Computed values

r²SCAN+D3(BJ) run on MgCd2Cl6 (C2/m), sheet, 3 layers finished: E_vac − E_VBM = 8.28 eV